We ran DFT (r2SCAN) on Sr6GaN5 (space group P63/mcm) and found that its electron Fröhlich parameter α_e is 1.15, its binding energy of the electron polaron is 57 meV, its electron effective mass including polaronic renormalisation is 0.41 m_e, its Fröhlich polaron coupling constant for holes is 3.06, its hole polaron binding energy is 154 meV and its effective mass of the hole polaron is 4.4 m_e.